Fm-3m GeTe(100) on P63/mmc SrAgP(10-10)
functional: r2SCAN+rVV10
work of separation: 0.628 J/m^2
shortest distance across the interface: 2.72 angstrom
potential step due to the interface dipole: 0.383 eV

Cu2SnTe3 (010)/TiN (100)
functional: r2SCAN+rVV10
work of separation: 0.621 J/m^2
shortest distance across the interface: 2.00 angstrom
ΔΦ (Cu2SnTe3 relative to TiN): 1.85 eV